DFT results

RPBE run on one Ta adatom on strained Co(0001) (εxx = εyy = +1.5%) finished: minimum adatom–Co distance in the ground-state adsorption geometry = 2.28 angstrom, Δz from the clean surface's topmost atom, at the most stable binding site = 1.68 angstrom, Bader partial charge at the energetically preferred site = 0.67 e, abs(ms) of the adatom from Hirshfeld partitioning, lowest-energy adsorption site = 0.78 μ_B, ΔE(hcp − fcc) = -0.279 eV